First-principles data

1. ordered Hf₀.₅Zr₀.₅O₂ [P2₁/c], (111̄) surface plane: r2SCAN+rVV10 ionization energy 7.2 eV
2. Li2BeSiO4 [Pc], (010) surface: DFT-r2SCAN ionization energy 6.6 eV
3. β-InSe [P63/mmc], (0001) surface: DFT-r2SCAN ionization energy 6.0 eV
4. RbInTe₂ [I4/mcm], (110) surface plane: DFT-r2SCAN ionization energy 3.4 eV
5. Ca₇V₃N₉ [P2₁/m], (101) surface plane: DFT-r2SCAN ionization energy 2.9 eV
6. LiCaBi [Pnma], (210) surface plane: DFT-r2SCAN ionization energy 4.2 eV
7. Sr₂SiS₄ [P2₁/m], (101̄) surface plane: DFT-r2SCAN ionization energy 4.7 eV
8. Li2ZnF4 [C2/m], (100) surface: DFT-r2SCAN ionization energy 8.2 eV
9. Ba4HfO6 [R-3c], (11-20) surface: DFT-r2SCAN ionization energy 3.6 eV
10. Sm3TaO7 [Cmcm], (011) surface: DFT-r2SCAN (remark: 4f levels left out) ionization energy 5.9 eV
11. SrLa₂Sc₂O₇ [I4/mmm], (101) surface plane: DFT-r2SCAN ionization energy 4.2 eV
12. zincblende gallium phosphide [F4̄3m], (110) surface plane: DFT-r2SCAN ionization energy 5.5 eV [measured: ionisation energy 5.98 eV (single crystal, (110) face, 1x1 surface)]
13. Na₂Pb₃Br₈ [C2/m], (100) surface plane: r2SCAN+rVV10 ionization energy 7.2 eV
14. ZnIn2SnSb4 [I-42m], (102) surface: r2SCAN+rVV10 ionization energy 4.7 eV
15. AgIn₅Se₈ [P4̄2m], (001) surface plane: r2SCAN+rVV10 ionization energy 5.7 eV
16. B1 yttrium nitride, (100) surface plane: DFT-r2SCAN ionization energy 3.3 eV
17. SrGa₄O₇ [C2/c], (111) surface plane: r2SCAN+rVV10 ionization energy 5.9 eV
18. BaNbO₂N [P4/mmm], (201) surface plane: r2SCAN+rVV10 ionization energy 4.6 eV
19. Ag₂SiS₃ [P2₁/c], (001) surface plane: DFT-r2SCAN ionization energy 5.7 eV
20. ordered SrSe₀.₇₅S₀.₂₅ [R3̄m], (011̄8) surface plane: r2SCAN+rVV10 ionization energy 4.7 eV
21. CaTl₂P₂ [P6₃/mmc], (0001) surface plane: DFT-r2SCAN ionization energy 4.3 eV
22. La2S3 [Pnma], (013) surface: DFT-r2SCAN ionization energy 4.8 eV
23. CdAlSbTe [Pmn2₁], (010) surface plane: r2SCAN+rVV10 ionization energy 5.0 eV
24. K₃TiS₃ [C2/m], (111̄) surface plane: DFT-r2SCAN ionization energy 1.7 eV